* clean W(100) surface, one impact of a neutral 25 eV He atom, normal incidence, impact line 1.81 Å from one top W atom and 1.89 Å from another top W atom, slab at 0 K: r2SCAN molecular dynamics (remark: the total energy wasn't well conserved; one trajectory, not a mean) kinetic energy of the reflected He 7.16 eV, share of its energy that the reflected He keeps 28.7 %